Formula & Symmetry & Case & Method & Remark & Result \\
\hline
amorphous Ta2O5 surface with OH at an areal density of 4.7 nm⁻² & - & C atom (in C8H20N2OTa; bonded to 2 H, N and C; C-N 1.47 Å, C-C 1.52 Å) of the adsorbed product of the step O-Ta(NtBu)(NEt2)2* + H2O → O-Ta(NtBu)(NEt2)(OH)* + HNEt2 (earlier: Ta(NtBu)(NEt2)3 binds at O-H and loses NEt2 as HNEt2), surface coverage 0.79 nm⁻² & PBEsol ΔSCF on r2SCAN+rVV10 geometries & its lab check passed, but had no case like this; one small patch, and a learned potential made the glass; the surface is metastable, as it has a lower form; the product may have lower forms & binding energy Eb of the carbon 1s level with respect to the vacuum level of the surface without adsorbates (calibrated to one measured line) 290.75 eV \\
Ge(100)-(2×1), with one SH and one H on each dimer, and every SH on the same side of the row & - & band of the umbrella of CH3 bonded to N (6 modes per cell) at the reacting site after the step S-H* + Hf(NMe2)4 → S-Hf(NMe2)3* + HNMe2, 1.3 nm² cell & DFT (PBEsol) & not checked against measurements; the product may have lower forms & out-of-plane IR intensity per cell 5.6 km/mol \\
dissociation HCHO* → HCO* + H* on the Mo(110) surface precovered with 1.1 toluene molecules per nm² & - & supercell area of 1.75 nm² & optB88-vdW//rev-vdW-DF2 & the same calculation in rev-vdW-DF2 missed its lab check on clean surfaces' barriers & ETS − EIS, with the adsorbed reactant as initial state 0.42 eV; reverse Ea relative to isolated adsorbed products 0.87 eV \\
tetragonal perovskite lead titanium oxide & - & niobium substitutional on lead & HSE06 hybrid DFT & - & zero-phonon line (ZPL) for hole capture at q = +2 1.72 eV; dFC (hole capture, initial charge state +2) 0.70 eV; mean phonon energy ħω for hole capture at q = +2 71 meV; Huang–Rhys factor S (lower bound, hole capture, q = +2) 10.0; classical hole capture barrier from the configuration coordinate diagram (initial charge +2) 0.37 eV; emission maximum assuming radiative hole capture by a center of charge +2 1.02 eV \\
decomposition of surface-bound HCHO to surface-bound HCO and H on Rh(111) with 3.0 coadsorbed CH2CHCH2 per nm² & - & supercell area of 1.01 nm² & r2SCAN+rVV10//rev-vdW-DF2 & the same calculation in rev-vdW-DF2 missed its lab check on clean surfaces' barriers; the slab's lower magnetic state isn't used & ETS − EIS, with the adsorbed reactant as initial state 0.05 eV; reverse Ea relative to isolated adsorbed products 0.69 eV; ΔEa,app (covered − clean), with gas-phase reference states -0.05 eV \\
reaction Cu(Me-amd)* → Cu* + Me-amd* on Al-terminated θ-CuAl2(001) precovered with 16.4 H per nm² & - & 1.46 nm² cell, Me-amd: N,N'-dimethylacetamidinate & rev-vdW-DF2 & this method missed its lab check on clean surfaces' barriers; the surface itself rearranges; the layer rearranges into a higher form than its reference, and a lower one may exist; an adsorbed state may be short-lived; it may split as it lands; the saddle has no imaginary mode on a rigid slab; the search may have missed a lower arrangement of the layer; may include a further rebuilding of the surface & ETS − EIS, with the adsorbed reactant as initial state 0.31 eV \\
layered hexagonal (held flat) GaN with Gd on 33.3% of the cation sites & - & clamped to the wurtzite phase's (0001) plane at +3% biaxial strain, one quasi-random Ga32Gd16N48 cell & HSE06 on r2SCAN+rVV10 geometries & not checked against measurements & ΔE relative to the wurtzite film 258.5 meV per formula unit \\
Si3N4/Al0.25Ga0.75N stack with interfaces on the polar Al0.25Ga0.75N faces & - & Ga atom (bonded to 3 N at 1.96 to 1.98 Å; 1.9 Å from the defect's centre; 5.8 Å into the Al0.25Ga0.75N from the interface at the metal face (0001) of Al0.25Ga0.75N) at an N vacancy (charge +1; 5.8 Å into the Al0.25Ga0.75N from the interface at the N face (000-1) of Al0.25Ga0.75N) in a stack & PBEsol ΔSCF on HSE06 geometries & atoms' shifts narrowly missed their lab check; one small model of the interface & Ga 2p CLS vs. the mean BE in the defect-free Al0.25Ga0.75N interior 0.28 eV; Ga 2p core-level shift in the initial-state approximation, relative to the average for atoms inside the Al0.25Ga0.75N in the absence of the defect 0.63 eV; Ga 2p core-level shift due to final-state screening, measured from the interior average of the Al0.25Ga0.75N with the defect absent -0.35 eV \\
ZnO, layered hexagonal, buckling suppressed by constraint, Cd dopant on 8.33% of cation sites & - & film constrained in plane to the (0001) net of the wurtzite phase, equibiaxial strain +2%, alloy modeled by one Zn44Cd4O48 SQS & r2SCAN meta-GGA & not checked against measurements & ΔE relative to the wurtzite film 150.7 meV per formula unit \\
single Hf atom on pristine α-Al2O3(0001) & - & - & r2SCAN+rVV10 & this method missed its lab check on metal adatoms; the adatom is metastable, as it's lower once it enters or rearranges the surface & atomic adsorption energy with respect to the isolated atom (negative means binding) -4.522 eV \\
gas-phase abstraction Rh(C2H4)2(acac) + F → Rh(CH3C(O)CHC(CH2)O)(C2H4)2 + HF & - & acac: acetylacetonate & ωB97M-V//ωB97X-D3(BJ) & this method missed its lab check on activation energies & enthalpy of activation at 298 K (doublet pathway, from separated reactants) -124.4 kJ mol⁻¹ \\
gaseous BCpMe2 & - & name: (cyclopentadienyl)dimethylborane & G0W0@ωB97X-D3(BJ)//ωB97X-D3(BJ) & - & ionisation energy of occupied level 1, counted from the highest, degenerate levels grouped 8.5 eV; ionisation energy of occupied level 2, counted from the highest, degenerate levels grouped 9.9 eV; ionisation energy of occupied level 3, counted from the highest, degenerate levels grouped 11.2 eV; ionisation energy of occupied level 4, counted from the highest, degenerate levels grouped 11.8 eV; ionisation energy of occupied level 5, counted from the highest, degenerate levels grouped 12.7 eV; ionisation energy of occupied level 6, counted from the highest, degenerate levels grouped 13.0 eV \\
a 5-atom Pd cluster on bare β-Si3N4(0001) & - & unreacted with the surface & r2SCAN+rVV10 & this method missed its lab check; the surface is metastable, as it has a lower form & E(heaped or upright) − E(flat-lying) 1.74 eV \\
iron (Fe) & No. 229 & under uniaxial tension along [110], all other stress components relaxed & RPBE & functionals differ widely for this metal; past the first instability in PBEsol & tensile Cauchy stress σ at a strain of 15% 20.7 GPa; tensile Cauchy stress σ at a strain of 17.5% 23.3 GPa; tensile Cauchy stress σ at a strain of 20% 25.6 GPa; tensile Cauchy stress σ at a strain of 22.5% 27.4 GPa; tensile Cauchy stress σ at a strain of 25% 28.7 GPa; tensile Cauchy stress σ at a strain of 27.5% 29.7 GPa \\
gaseous NbOBr & - & name: bromooxoniobium & binary-encounter-Bethe (BEB) theory on G0W0 levels//ωB97X-D3(BJ) & not checked against measurements & total electron ionization (EI) cross-section maximum 11.6 Å²; position of the maximum in the electron ionisation cross-section 66 eV \\
zirconium-doped GeO2 in the rutile (P42/mnm) structure (Zr on 6.25% of Ge sites, 2.2×10²¹ Zr atoms per cm³) & - & neutral dopants in a periodic supercell, undoped r2SCAN lattice parameters, without SOC & LAK on r2SCAN geometries & not checked against measurements & mean energy of the lowest Zr d resonance in the conduction band relative to the VBM 4.60 eV; low-energy edge of the lowest zirconium d level in the conduction band above the valence-band edge 4.50 eV; upper band edge of the lowest Zr d-like conduction-band state above the valence band maximum 4.76 eV; occupancy of the lowest-energy Zr d-like state in the CB 0.0 %; PDOS weight on Zr of the lowest Zr-d conduction-band level 68 % \\
amorphous In-Ga oxide (In:Ga = 1:2) & - & O atom (neighbours Ga at 1.87 Å (which has 4 O), In at 2.06 Å (7 O), In at 2.18 Å (6 O); 3.84 Å from the defect) at an O vacancy (charge 0; the missing O was bonded to 1 In and 2 Ga; nearest metals Ga at 1.5 Å, In at 1.5 Å, Ga at 2.5 Å, Ga at 3.3 Å and In at 3.4 Å), 1 eV broadening, energy scale calibrated to ZnO's measured peak & r2SCAN with a full core hole & not checked against measurements; a learned potential made the glass & cross section at the 1st of 2 maxima in the O K-edge NEXAFS spectrum 1.18 Mb; σ_abs at O K-edge peak 2 of 2 0.87 Mb \\
decomposition of surface-bound CH3OH to surface-bound CH3O and H on Ru(0001) with 2.0 coadsorbed CH2CHCHCH2 per nm² & - & supercell area of 1.02 nm² & RPBE//rev-vdW-DF2 & the reactant is unbound in this method, so this means little & ETS − EIS, with the adsorbed reactant as initial state 0.68 eV \\
the reaction SiCl3OC(CH3)(CHC(CH3)(O))* → SiCl2OC(CH3)(CHC(CH3)(O))* + Cl* on Ni/Si-terminated NiSi(010) (axes b < a < c) & - & - & RPBE//rev-vdW-DF2 & a lower, chelated state may have been missed; may include a sideways shift of the top layer, which this method favours & ETS − EIS, with the adsorbed reactant as initial state 0.65 eV \\
amorphous TiO2 & - & one N2 molecule & PBE0-D3(BJ) on r2SCAN+rVV10 geometries & not checked against measurements; a learned potential made the glass; in some cells the gas only turns or shifts at the saddle, or the barrier is only a lower bound for its path, or a lower path may be missing, or one of the path's saddles is unconfirmed, so the barrier may be too low & permeation energy barrier ΔE_perm (top of the easiest pathway through the glass, with the free gas as zero), median value for 5 cells 4.01 eV; diffusion energy barrier ΔE_diff (top of the easiest pathway through the glass, with the lowest-energy site as zero), median value for 5 cells 2.83 eV \\
bare (0001) surface of α-quartz SiO2, capped by siloxane (Si–O–Si) bridges & - & etch step (*O)SiF3 + HCl(g) → *OH + SiClF3(g) (HCl breaking the last Si-O back bond; once the site has reacted with 3 HF), cell area 1.44 nm² & transition-state theory on RPBE//r2SCAN+rVV10 & r2SCAN+rVV10 missed its lab check on barriers & log₁₀ of the barrier-crossing rate (s⁻¹ per free site) from the gas phase at 25 °C and 1 Torr -23.3; log₁₀ of the barrier-crossing rate (s⁻¹ per free site) from the gas phase at 250 °C and 1 Torr -12.4; log₁₀ of the barrier-crossing rate (s⁻¹ per free site) from the gas phase at 600 °C and 1 Torr -6.5 \\
cyclo[CH2CH2CH2CHCHCH] surface species on iridium (100) & - & - & optB88-vdW//rev-vdW-DF2 & the same calculation in rev-vdW-DF2 missed its lab check & formation energy ΔEf with respect to gaseous CH4 and H2 3.54 eV \\
Al(C2H5)2Cl on Al-terminated γ-TiAl(110) & - & - & rev-vdW-DF2 & this method missed its lab check on binding energies; some starts fell apart, so it may be short-lived & adsorption Gibbs free energy ΔG_ads(T, p) at T = 200 °C and p = 10 Pa, harmonic approximation -0.11 eV; adsorption Gibbs free energy ΔG_ads(T, p) at T = 300 °C and p = 10 Pa, harmonic approximation 0.17 eV \\
3C-SiC & F-43m & interstitial Si, net spin 0 μB at charge +4 and 1 μB at charge +3 & DD-r2SCAN & - & generalized coordinate change ΔQ, charge states +4/+3 0.37 amu^½ Å; maximum atomic displacement between charge states +4 and +3 0.02 Å \\